Calculated properties

[ωB97M-V/SMD//B3LYP-D4] HF-induced splitting of SiH2(GeH3)-GeH3 (SiGe model cluster) at its Si–Ge bond with H3O⁺ as co-reactant under aqueous conditions, 3 further explicit waters, etchant at 1 mol/L, its parts already together, associative path (remark: this method missed its lab check; no saddle was found, so a constrained structure stands in for it; in ωB97M-V/SMD it lies below a neighboring minimum, so is no barrier from that side): free energy of the second transition state (Si–Ge bond breaking) relative to the isolated reactants at 25 °C = 128.1 kJ mol⁻¹
[HSE06] N3≡Si• + OH near the polar-face Si3N4/Al0.25Ga0.75N interface, 1.0 Å into the amorphous Si3N4 from interface 2, the N face, (000-1), of Al0.25Ga0.75N against Si3N4 (remark: one site in one model; the site was built around H, so may be tight; a lower structure may be missing; not checked against measurements): OH-radical binding energy (bound if >0), q = 0 before and after binding = 5.54 eV, OH removal energy to a free OH radical with EF at the Al0.25Ga0.75N valence-band maximum = 2.31 eV, ΔEb (positive if bound) vs. free •OH, EF = (E_VBM + E_CBM)/2 of Al0.25Ga0.75N = 4.17 eV, OH binding energy (positive = bound), free-radical reference, Fermi level at the bottom of the Al0.25Ga0.75N conduction band = 5.26 eV
[r²SCAN] amorphous Ga-Zn mixed oxide with a molar Ga-to-Zn ratio of 1:5, O atom (bonded to 2 Ga and 1 Zn; 2.77 Å from the defect) at interstitial H (charge +1; as a hydroxyl; nearest metals Zn at 2.6 Å, Zn at 2.6 Å, Zn at 2.7 Å, Zn at 3.1 Å and Ga at 3.4 Å) (remark: such values missed their lab check; a learned potential made the glass; includes a lasting rearrangement of the glass): ¹⁷O C_Q = 5.02 MHz, quadrupolar asymmetry = 0.85
[r²SCAN+rVV10] unsupported 6-cation-layer (010) slab cleaved from ferroelectric o-ZrO2 (Pca21), polar axis c, 2×1 cell, bare, doped with 1 La for Zr and 1 interstitial H per 54 Å² cell, dopants in the second cation layer (remark: not checked against measurements; the k-mesh can miss a band edge): IP (surface near the dopants) = 7.92 eV, ionization potential on the side away from the dopants = 7.99 eV, electron affinity χ on the dopant side = 3.94 eV, surface electron affinity on the side of the slab furthest from the dopant atoms = 4.01 eV, computed energy band gap (counting any surface states) = 3.98 eV
[optB88-vdW on rev-vdW-DF2 geometries] hydroxylated α-quartz SiO2(0001) (9.7 geminal silanols/nm²), ordered monolayer of the aminosilane C15H36N2Si (O-H* + R-SiMe2(NMe2) → O-SiMe2R* + HNMe2, R = 11-aminoundecyl), 1.95 molecules per nm², 2 per cell (remark: not checked against measurements): reaction energy per molecule relative to the uncoated surface and gas-phase molecules (negative = favorable) = -1.75 eV
[LAK on r²SCAN geometries] amorphous Ga-Zn mixed oxide with a molar Ga-to-Zn ratio of 2:1, O atom (bonded to 3 Ga; 2.97 Å from the defect) at an O vacancy holding one H (charge -1; as H on metal; the missing O was bonded to 2 Ga and 1 Zn; nearest metals Ga at 1.8 Å, Ga at 1.9 Å, Ga at 3.1 Å, Ga at 3.1 Å and Zn at 3.3 Å) (remark: such values missed their lab check; a learned potential made the glass; metals trap two of the electrons): ¹⁷O C_Q = -3.98 MHz
[r²SCAN ΔSCF on r²SCAN+rVV10 geometries] bare C54-TiSi2(001), surface Ti atom (bonded to 8 Si, and to F of the adsorbate; 0.1 Å above the adsorbate-free surface's top heavy atom; one of 3 alike) beside reacted TaF5 (split into F4Ta (on Si and Ti) and F (on Ti)), coverage 0.64 per nm² (remark: its lab check passed, but had no case like this; the thin slab distorts; the surface is metastable, as it has a lower form; its calibration, in a metal, may not carry over; other products may be lower): BE(Ti 2p3/2) relative to the Fermi edge with single-line experimental calibration = 454.17 eV
[LAK with a full core hole on r²SCAN geometries] a-Ga2O3, O atom (neighbours Ga at 1.82 Å (which has 4 O), Ga at 1.83 Å (4 O), Ga at 2.18 Å (5 O); 2.43 Å from the defect) at an O vacancy (charge +2; the missing O was bonded to 3 Ga; nearest metals Ga at 1.9 Å, Ga at 2.1 Å, Ga at 2.4 Å, Ga at 3.5 Å and Ga at 3.5 Å) (remark: such values missed their lab check; a learned potential made the glass): ΔE_onset (O K-edge XAS, relative to the same atom without the defect) = -0.64 eV, O K-edge XAS spectral centroid relative to that of the same atom in the absence of the defect = -0.29 eV
[rev-vdW-DF2] amorphous HfO2 with 6.7 OH per nm², band of the O-H stretch of hydrogen-bonded OH bonded to two Hf (one mode per cell) at the reacting site before the step O-H* + HfCl4 → O-HfCl3* + HCl, 1.2 nm² cell (remark: such values missed their lab check in r2SCAN+rVV10; one small patch, and a learned potential made the glass): harmonic normal-mode frequency = 3329 cm⁻¹
[HSE06] O vacancy near the interface in Hf0.5Zr0.5O2/SiO2/Si(001), 3.6 Å into the amorphous Hf0.5Zr0.5O2 from interface 2, the first interface of SiO2 with Hf0.5Zr0.5O2, at a site bonded to 1 Hf + 3 Zr, Fermi level at the VBM of Si, against O2 molecules (remark: one site in one model; a nearby site is lower; a lower state of another sort isn't counted; not checked against measurements): formation energy, charge state +1 = 4.42 eV
[r²SCAN+rVV10] initially clean Cu(100) after adsorption of 3.9 F atoms per nm², removal of one surface atom as CuF2(g), 1.01 nm² cell (remark: not checked against measurements; an upper bound): minimum removal energy over the sites sampled, any ligands coming from the surface = 4.37 eV
[r²SCAN + T-matrix and Boltzmann transport] 3C-carborundum, Na on the C site, charge +2, 1 unpaired electron, Na relaxed off the site, no free-carrier scattering (remark: this method missed its lab check on dopants that give free carriers; the defect's scattering is probably a little low; leaves out scattering by the defect's spin or reorientation; rough, as an atom is too loosely held to be harmonic): 300 K lattice thermal conductivity at a defect density of 1E17 cm-3 = 502 W/mK, lattice thermal conductivity (LTC) with 1 × 10^18 defects/cm^3 at T = 300 K = 478 W/mK, κph (T = 300 K, n_def = 1 × 10¹⁹ cm⁻³) = 358 W/mK, κph (T = 300 K, N_def = 1 × 10²⁰ cm⁻³) = 158 W/mK
[r²SCAN on r²SCAN+rVV10 geometries] hydrogen-terminated diamond(111) with one H per top C atom, adsorbed product of the step C-H* + HfCl4 → C-HfCl3* + HCl, coverage 1.14 per nm² (remark: the product may have lower forms): ΔE_vac (adsorbate-covered minus adsorbate-free surface) = 0.84 eV
[r²SCAN+rVV10] NH2 on GaN(10-10) with every top Ga capped by one OH and every top N capped by one H, coverage 1.01 per nm², intact: length of the shortest N-H···O H-bond, measured from the adsorbate H atom to the acceptor = 2.09 Å, largest N-H bond length change, adsorbed minus free molecule = 0.005 Å
[r²SCAN-D4/SMD//B3LYP-D4 with no outer waters] displacement of 2 H2O from [Y(C2H4NO2)(H2O)6]²⁺(aq) by C2H4NO2⁻(aq) to form [Y(C2H4NO2)2(H2O)4]⁺(aq), ligand, in any protonation state: glycinate (remark: the same calculation in ωB97M-V/SMD missed its lab check; the method's mean absolute error on like measurements is 10.1 log units): log10 of the complex formation constant at 25 °C = 9.7
[PBEsol] S diffusion along the Σ3 (112)[1-10] symmetric tilt grain boundary in bcc Mo (remark: the same calculation in r2SCAN missed its lab check): sum of migration energy along [1-10] and any defect formation energy = 2.42 eV, sum of migration energy along [11-1] and any defect formation energy = 2.49 eV, activation energy in the easiest direction minus the bulk value = -0.69 eV, minimum Qgb plus segregation energy, relative to lattice diffusion = -1.22 eV